DFT results

Q: What does r2SCAN meta-GGA give for U2Ni3Al [P63/mmc] (+2.4% uniaxial strain along [11-20], other dimensions held) (remark: doubtful)?
A: The energy relative to the unstrained cell is 5.204 meV/atom and the uniaxial stress, positive in tension is 4.484 GPa.

Q: What does TASK give for rutile NbO2?
A: The density of states within about 0.2 eV of the Fermi level is 0.434 states/eV per atom.

Task: estimate the HSE06 hybrid DFT result for triclinic HgGa2O2Se2 [P1].
Answer: calculated smallest direct gap 1.737 eV and hole mass (harmonic mean over directions) 1.142 m_e

Task: estimate the PBEsol+SOC result for cubic CoFe2Si [Fm-3m].
Answer: density of states within about 0.2 eV of the Fermi level 1.173 states/eV per atom, largest spin moment on one atom 1.662 μB and largest orbital moment on one atom, in size 0.075 μB

Task: estimate the HSE06+D3(BJ) result for orthorhombic SiS [Cmc21] (under uniaxial strain of +2.25% in the [100] direction) (remark: doubtful: the cells may differ in a second way, such as a distortion that only some of them made, so their differences needn't come from the stated change).
Answer: calculated smallest direct gap 0.777 eV

Q: What does GGA-PBEsol give for orthorhombic LaPt4Si [Cmmm]?
A: The formation energy is -0.91 eV/atom.

Task: estimate the r2SCAN meta-GGA result for monoclinic Ta2Ir3Co3 [Pm] (fixed Mo2Ir3Co3 cell) (remark: doubtful: the cells may be in different spin or electronic states, so their differences needn't come from the stated change).
Answer: density of states within about 0.2 eV of the Fermi level 0.601 states/eV per atom

Q: What does PET-OMAD-S+D3(BJ) (machine-learned potential) give for In2Al4As3Bi3 [P3m1] (remark: without LO-TO splitting)?
A: The highest zone-center phonon is 358 cm-1.

Q: What does GW (G0W0@r2SCAN) give for gahnite (ZnAl2O4) ([001]–[110] shear strain: +3%)?
A: The calculated smallest direct gap is 6.747 eV.

Q: What does GGA-PBEsol give for VNb2Mn3 [I4/mmm]?
A: The volume is 13.1 Å³/atom.

Q: What does HSE06+D3 give for monoclinic C16H10HgN4S4 [C2] ((001) plane strained biaxially by -1.6%)?
A: The longest distance from S to its first shell of neighbours is 1.721 Å.

Task: estimate the HISS+SOC result for triclinic C30H20OS [P-1] (remark: doubtful).
Answer: hole mass (harmonic mean over directions) 2.586 m_e

Q: What does MACE-MPA-0 (machine-learned potential) give for orthorhombic Pd6AgAl2 [Fmmm]?
A: The volume is 15.3 Å³/atom.

Q: What does r2SCAN meta-GGA give for hexagonal CoNi5 [P-62m] (remark: doubtful: it includes the strain energy of another functional's geometry)?
A: The formation energy is 0.02 eV/atom.

Q: What does SCAN0 give for orthorhombic Pb2Zn2S3Te [Amm2] (under 2 GPa pressure)?
A: The calculated smallest direct gap is 2.379 eV.

Q: What does rev-vdW-DF2 give for YGaI [P-3m1]?
A: The volume is 28.5 Å³/atom.

Q: What does GGA-PBEsol give for Cd2Al [Immm]?
A: The volume is 19.9 Å³/atom.

Q: What does EAM (force field) give for tetragonal Co4Cu3 [I4/mmm]?
A: The lowest optical phonon at the zone centre (negative if imaginary) is 77.62 cm⁻¹.

Q: What does LAK give for ScPO4 [P6222] (on the lattice of AlPO4)?
A: The calculated smallest direct gap is 5.473 eV.

Task: estimate the GGA-PBEsol result for Ca2Ni3As [R-3m].
Answer: formation energy -0.41 eV/atom

Task: estimate the PET-OMat-S+D3(BJ) (machine-learned potential) result for triclinic C4H12F4O2Se2Sn2 [P-1] (under 1.5 GPa pressure).
Answer: lowest optical phonon at the zone centre (negative if imaginary) 54.99 cm⁻¹

Task: estimate the GGA-PBEsol result for Au2Cu3 [R-3m].
Answer: volume 14.0 Å³/atom

Q: What does MACE-MPA-0 (machine-learned potential) give for rhombohedral Mg2CdCu4O7 [R3m] (remark: without LO-TO splitting)?
A: The highest zone-center phonon is 540 cm-1.

Task: estimate the rVV10 result for monoclinic C22H12S2 [P21] ([010]–[100] shear strain: +3%) (remark: doubtful: the cells may differ in a second way, such as a distortion that only some of them made, so their differences needn't come from the stated change).
Answer: electron effective mass 1.52 m_e